Task: estimate the optB88-vdW+SOC result for cubic manganese nickel sulfide (MnNi3S4) (P-43m, no. 215) (in the ZnNi3S4 lattice).
Answer: density of states within about 0.2 eV of the Fermi energy 0.594 states/eV per atom

Q: What does vdW-DF-C09 give for trigonal BaSi2 (P-3m1) (-1.6% uniaxial strain along [11-20])?
A: The density of states within about 0.2 eV of the Fermi energy is 0.321 states/eV per atom, the average Fermi velocity is 5.853 10⁵ m/s, the E(ε) − E(0) is 1.690 meV atom⁻¹ and the longitudinal stress in uniaxial tension (+) or compression (−) is -1.433 GPa.

Q: What does HSE06 give for ScPt5As (P4/mmm) (on the lattice of ScPt5P)?
A: The density of states within about 0.2 eV of the Fermi energy is 0.102 states/eV per atom, the modulus of rigidity (Hill average) is 99.98 GPa, the polycrystalline Young's modulus (Hill) is 266.2 GPa, the elastic stiffness coefficient c11 is 374.5 GPa, the elastic stiffness coefficient c12 is 219.1 GPa and the elastic stiffness coefficient c13 is 197.8 GPa.

Q: What does MS-PBEl give for rhombohedral tantalum tin carbide (Ta5Sn2C3) (R-3m, no. 166)?
A: The density of states within about 0.2 eV of the Fermi energy is 0.453 states/eV per atom.